Li2SiTeO6 in R3
functional: DFT (r2SCAN)
net magnetic moment μ: 0.00 μB per atom

Mo3RbSe3 in P6_3/m
functional: hybrid DFT (HSE06)
computed band gap: 0.39 eV

AlGa5In4Cu10S20 in I-4, light: 638, lifetime: 1, gap: HSE06, bands: semilocal
functional: a photovoltaic cell's simulation (drift-diffusion, with HSE06's gap and AMSET on r2SCAN's bands)
ηPV (638 nm laser illumination): 54.9 %
PV cell open circuit voltage under laser light (λ = 638 nm): 1.35 V
short-circuit current per unit incident power under 638 nm laser illumination: 500 mA/W
fill factor under 638 nm laser illumination: 81 %

Ge2TaSe4 in P-3m1
functional: r2SCAN+rVV10
D_calc: 6.64 g/cm³
decomposition energy (negative if stable): 28 meV/atom
cohesive energy: 4.41 eV/atom
DOS at the Fermi level: 0.22 per eV per atom